Computed values

| formula | space group | system | functional | remark | computed band gap Eg [eV] | experiment |
|---|---|---|---|---|---|---|
| ZnTe | - | +1.5% [001]/[110] shear strain | r²SCAN | - | 1.75 | unstrained ZnTe (cubic, F-43m): band gap 2.28 eV (300 K, direct) |
| Sr₂RuCdO₆ | C2/m | - | GGA-PBEsol | - | 0.00 | - |
| ThOsH₆ | R-3m | +3% equibiaxial strain in (10-10), other strain components zero | r²SCAN | - | 2.30 | - |
| Hg₃Ga₃SbAs₂Te₃ | Cm | - | GGA-PBEsol | doubtful: it relaxed to a cell whose proportions differ from the given one's by over 8% | 0.00 | - |
| Zr3TiSe8 | R-3m | - | HISS+SOC | - | 0.71 | - |
| Hf₂Sn | P6₃/mmc | - | HSE | - | 0.00 | - |
| 4H-SiC | P6₃mc | - | MGGAC | - | 3.01 | band gap 3.1 eV (4H, 298 K) |
| La4TeSe3At4 | Cm | - | HSE06+D3(BJ) | - | 2.71 | - |
| Zr₂PtH₂ | I4/mmm | - | HSE | - | 0.00 | - |
| Fe₅Co | P-62m | - | TASK | - | 0.00 | - |
| Ta₂HfAsP₂ | Amm2 | in the Ta₂NbAsP₂ lattice | optB88-vdW | - | 0.00 | - |
| smithsonite (ZnCO₃) | - | at p = 6 GPa | HSE | - | 5.93 | - |
| Cd₄SnTe₅ | Immm | - | GGA-PBEsol | - | 0.00 | - |
| SrZrF₆ | Fm-3m | - | DD-r2SCANH | - | 13.60 | - |
| Nb2TaMo4 | R3m | - | HSEsol | - | 0.00 | - |
| Ti₃MoGa₂ | P2/m | - | optB88-vdW | - | 0.00 | - |